DFT results

transition-state theory on rev-vdW-DF2//r2SCAN+rVV10 run on unpassivated clean GaAs(110) surface, reaction SiH4(g) → SiH3* + H* (dissociative adsorption; SiH3 goes to the As atom and H to the Ga atom) at two top atoms that face each other across a trough (bare Ga and bare As), 1.35 nm² cell (remark: r2SCAN+rVV10 missed its lab check on barriers) finished: log10 of the rate of crossing the barrier in s⁻¹ (from the gas at 1 Torr, per free site, 400 °C) = -1.1, log10 of the rate of crossing the barrier in s⁻¹ (from the gas at 1 Torr, per free site, 550 °C) = -0.5, log10 of the rate of crossing the barrier in s⁻¹ (from the gas at 1 Torr, per free site, 700 °C) = -0.1, log10 of the rate constant of crossing the barrier in s⁻¹ (from the adsorbed state, 400 °C) = 6.4, log10 of the rate constant of crossing the barrier in s⁻¹ (from the adsorbed state, 550 °C) = 7.2